Calculated properties

Ca3Si8P14 (P21/c, #14), S incorporated on the P sublattice, site 4e at 0.41 0.1 0.29 / r2SCAN with HSE06 band edges (remark: further charges may be stable) / zero-phonon line for hole capture in charge state -1: 0.97 eV / Franck–Condon relaxation energy on hole trapping by the -1 charge state: 0.43 eV / average vibrational quantum for hole capture by a center of charge -1: 29 meV / lower limit on the Huang–Rhys factor for hole capture by a center of charge -1: 14.8 / classical barrier for nonradiative hole capture in charge state -1: 0.17 eV / photoluminescence peak energy for radiative recombination of a valence-band hole with the defect in charge state -1: 0.54 eV